optB88-vdW on rev-vdW-DF2 geometries gives an ordered monolayer of the carboxylic acid C12H25NO2 (R-COOH → RCOO* + ½ H2, R = 11-aminoundecyl) on bare Ni(111) (4.81 molecules per nm², 1 per cell) (remark: this kind of calculation missed its lab check; such changes were mostly too negative; noisy by about 0.05 eV) a work-function modification Δϕ due to the coating of -2.36 eV.

BEEF-vdW on rev-vdW-DF2 geometries predicts that an ordered monolayer of the alkene C14H28 (C-H* + R-CH=CH2 → C-CH2CH2R*, R = dodecyl) on diamond(111) with complete H termination of the top C atoms, one H each (4.56 molecules per nm², 1 per cell) (remark: this kind of calculation missed its lab check; such changes were mostly too negative) has a work function shift relative to the uncoated surface, from the vacuum potential step in the absence of band bending of -0.43 eV.

r2SCAN+rVV10 on rev-vdW-DF2 geometries gives an ordered monolayer of the amine C12H27N (R-NH2 → RNH2*, R = dodecyl) on unfunctionalized MgO(100) (4.55 molecules per nm², 2 per cell) (remark: this kind of calculation missed its lab check; such changes were mostly too negative) a work function shift relative to the uncoated surface, from the vacuum potential step in the absence of band bending of -1.49 eV.

optB88-vdW on rev-vdW-DF2 geometries predicts that an ordered monolayer of C6H6O (R-OH → RO* + H*, R = phenyl, H* on a surface anion) on rutile GeO2, clean (110) surface (4.2 molecules per nm², 3 per cell) (remark: this kind of calculation missed its lab check; sensitive to the slab's thickness; such changes were mostly too negative; protons moved, so the layer isn't quite the equation's product) has a work function shift relative to the uncoated surface, from the vacuum potential step in the absence of band bending of -1.60 eV.